r²SCAN+rVV10//rev-vdW-DF2 predicts that gaseous BiBr3 in the saturated vapor over solid BiBr3 (layer structure, SG C2/m, 2 f.u./primitive cell) (remark: the same calculation in rev-vdW-DF2 missed its lab check on differences between like compounds; melting and decomposition are ignored) has a y_i at T_sat(1 Torr) of 1.
r²SCAN+rVV10//rev-vdW-DF2 predicts that gaseous Zr2(C8H13O3)2(OiPr)6 in the saturated vapor over solid Zr2(C8H13O3)2(OiPr)6 (C8H13O3 has SMILES CC([O-])=CC(=O)OC(C)(C)C) (molecular solid, P-1, 2 f.u. per primitive cell) (remark: the same calculation in rev-vdW-DF2 missed its lab check on differences between like compounds; melting and decomposition are ignored; a very soft mode may overstate the entropy and pressure) has a y_i at T_sat(1 Torr) of 0.43.
r²SCAN+rVV10//rev-vdW-DF2 predicts that gaseous Al2(NHtBu)2(NMe2)4 in the saturated vapor over solid Al2(NHtBu)2(NMe2)4 (molecular solid, P21/c, 2 f.u. per primitive cell) (remark: the same calculation in rev-vdW-DF2 missed its lab check on differences between like compounds; melting and decomposition are ignored) has a y_i at T_sat(1 Torr) of 1.
rev-vdW-DF2 gives gaseous Al2(C7H17N2O)2(Me)4 in the saturated vapor over solid Al2(C7H17N2O)2(Me)4 (C7H17N2O has SMILES CN(C)CC([O-])CN(C)C) (molecular crystal, sp. gr. P-1, primitive cell with 1 formula unit, packing borrowed from the In analogue (hypothetical), fully ordered model of a disordered crystal) (remark: this method missed its lab check on differences between like compounds; melting and decomposition are ignored; this method overstates metal-organics' vapor pressures, on average over tenfold; this functional's sublimation energies depend on the pseudopotentials) a y_i at T_sat(1 Torr) of 0.86.